Simulation summary

Compound & Symmetry & Case & Functional & Mean density of states in a window of roughly ±0.2 eV centred on EF [states/eV per atom] & Strain energy per atom [meV atom⁻¹] & Uniaxial normal stress (compression negative) [GPa] \\
\hline
SrCuO2 & Cmcm & -3.6% uniaxial strain along [001] & WC & 0.173 & 12.48 & -8.092 \\